First-principles data

At the one-shot HSE06 on r2SCAN+rVV10 orbitals and geometries level, a free-standing (001) film of 6 cation layers cut from polar orthorhombic (Pca21) HfO2 (polar axis c, 1×2 cell, with 2 × (OH⁻ added on the positive face and H⁺ added on the negative face), doped with 2 Nd for Hf and 1 O vacancy per 52 Å² cell, dopants in the middle layers) (remark: not checked against measurements; the doped film is only metastable; sensitive to the arrangement of H; the k-mesh can miss a band edge; 4f levels left out) shows an ionisation energy (polarization's positive face) of 7.34 eV, an ionisation energy (polarization's negative face) of 7.76 eV, an electron affinity (polarization's positive face) of 1.98 eV, an electron affinity (polarization's negative face) of 2.40 eV and a computed band gap (counting any surface states) of 5.36 eV.
According to one-shot HSE06 on r2SCAN+rVV10 orbitals and geometries, a free-standing Hf₀.₅Zr₀.₅O₂ slab (parent phase: polar orthorhombic Pca21, orientation: (110), cation layers: 8) (polar axis c, Hf and Zr in alternate planes, with 1 × (O replaced by NH) on each face per 37 Å² cell) (remark: this method missed its lab check; sensitive to the arrangement of H; the k-mesh can miss a band edge) has an ionisation energy (from the bulk band edge, mean of both faces) of 6.79 eV.
At the one-shot HSE06 on r2SCAN+rVV10 orbitals and geometries level, a free-standing ZrO₂ slab (parent phase: polar orthorhombic Pca21, orientation: (110), cation layers: 10) (polar axis c, bare) (remark: this method missed its lab check; the k-mesh can miss a band edge) shows an ionisation energy (from the bulk band edge, mean of both faces) of 6.85 eV.
According to HSE06 on r2SCAN+rVV10 geometries, a free-standing HfO₂ slab (parent phase: polar orthorhombic Pca21, orientation: (100), cation layers: 4) (polar axis c, with 2 H2O taken up on each face per 25 Å² cell) (remark: this method missed its lab check; sensitive to the arrangement of H; the k-mesh can miss a band edge) has an ionisation energy (from the bulk band edge, mean of both faces) of 6.62 eV.
According to one-shot HSE06 on r2SCAN+rVV10 orbitals and geometries, a free-standing (111)-cut slab of Pbca TiO₂ (brookite) containing 2 layers of metal atoms (indexed on a 9.2 × 5.4 × 5.1 Å cell, bare) (remark: not checked against measurements; the k-mesh can miss a band edge) has an ionisation energy (face with the higher vacuum level) of 8.47 eV and an ionisation energy (face with the lower vacuum level) of 8.36 eV.
At the r2SCAN+rVV10 level, a free-standing (10-10) film of 4 cation layers cut from hexagonal (P-3m1) La2O3 (indexed on a 3.9 × 3.9 × 6.1 Å cell, bare) (remark: not checked against measurements; it may have no barrier to the lower form; only metastable; the k-mesh can miss a band edge) shows an ionisation energy (face with the higher vacuum level) of 4.96 eV, an ionisation energy (face with the lower vacuum level) of 4.93 eV, an electron affinity (face with the higher vacuum level) of 1.67 eV, an electron affinity (face with the lower vacuum level) of 1.64 eV and a computed band gap (counting any surface states) of 3.30 eV.
At the one-shot HSE06 on r2SCAN+rVV10 orbitals and geometries level, a free-standing (001) film of 6 cation layers cut from β (C2/m) Ga2O3 (indexed on a 12.2 × 3.0 × 5.8 Å cell, 2×1 cell, with 4 H2O taken up on each face per 37 Å² cell) (remark: this method missed its lab check; some molecules are loosely bound and turn easily; sensitive to the arrangement of H; the k-mesh can miss a band edge) shows an ionisation energy (from the bulk band edge, mean of both faces) of 8.18 eV.
At the one-shot HSE06 on r2SCAN+rVV10 orbitals and geometries level, a freestanding (110)-oriented film of SnO₂ in the α-PbO₂ structure (Pbcn, 4 cation layers thick) (indexed on a 4.7 × 5.7 × 5.2 Å cell, bare) (remark: not checked against measurements; the k-mesh can miss a band edge) shows an ionisation energy (mean of both faces) of 8.33 eV.
At the r2SCAN+rVV10 level, free-standing wz-GaN(0001) (bulk space group P6_3mc, thickness of 4 cation layers) (2×2 cell, with 3 × (F⁻ added on the positive face and H⁺ added on the negative face) per 35 Å² cell) (remark: not checked against measurements; sensitive to the arrangement of H; the k-mesh can miss a band edge) shows an ionisation energy (polarization's positive face) of 7.61 eV, an ionisation energy (polarization's negative face) of 4.41 eV, an electron affinity (polarization's positive face) of 5.17 eV, an electron affinity (polarization's negative face) of 1.97 eV and a computed band gap (counting any surface states) of 2.44 eV.